First-principles data

We ran PBE on BaCrSb2 (I4/mmm) (+1.6% uniaxial strain along [001]) and found that its calculated bandgap energy is 0.00 eV. We ran PBEsol on a sheet of Ge2SbScSe5 (biaxial strain ε∥ = +1%) and found that its calculated bandgap energy is 0.68 eV. When Cd3MgS2Se2 (P3m1) is calculated with HSE06@PBE, the calculated bandgap energy is 1.77 eV. When BiGaO3 (R3c) (-1.5% biaxial strain in the (0001) plane) is calculated with LDA, the calculated bandgap energy is 3.01 eV.